Simulation summary

rVV10 predicts that trigonal Se6 Sn1 Ta1 Ti1 [P3m1] has a bulk modulus K of 38 GPa.
DFT-LDA predicts that rhombohedral Bi1 Co2 Ga1 O6 [R3] (remark: not the ground state) has a calculated energy band gap of 0.0 eV.
DFT (PBEsol) predicts that hexagonal Mg5 O6 Zn1 [P$\bar{6}$m2] (biaxial ε$_∥$ = -1%, (11$\bar{2}$0) plane) has a volume per atom of 11 Å^3/atom.
PET-MAD-S 1.6 (machine-learned potential) predicts that tetragonal Au1 Mg4 [I4/mmm] (remark: doubtful: it relaxed to a cell whose proportions differ from the given one's by over 8%; without LO-TO splitting) has a highest optical phonon frequency at Γ of 294 cm⁻¹.